Computed values

monoclinic MgSiO3 (C2/m), (100) surface, film thickness 15.5 Å by DFT (PBEsol) → surface energy 1.13 J/m2
orthorhombic ScVSi2 (Pmn2_1), (100) surface, film thickness 3.6 Å by TPSS (remark: doubtful: it includes the strain energy of another functional's geometry) → surface energy 1.79 J/m2
rhombohedral ordered Hg0.5Zn0.5Te (R3m), (11-20) surface, film thickness 9.1 Å by revPBE (remark: doubtful: it includes the strain energy of another functional's geometry) → surface energy 0.06 J/m2
chalcopyrite AgGaS2, (110) surface, film thickness 14.0 Å by DFT (PBEsol) → surface energy 0.43 J/m2
rhombohedral YAlO3 (R-3c), (11-20) surface, film thickness 10.5 Å by DFT-LDA (remark: doubtful: it includes the strain energy of another functional's geometry) → surface energy 1.75 J/m2
tetragonal CoZrP2 (P4/nmm), (100) surface, film thickness 7.2 Å by DFT (PBE) → surface energy 1.61 J/m2
ScInN2 (P4/mmm), (110) surface, 9.1 Å film by DFT (PBEsol) → surface energy 1.05 J/m2
trigonal Pt2Al3 (P-3m1), (10-10) surface, film thickness 11.0 Å by DFT (PBE) → surface energy 1.85 J/m2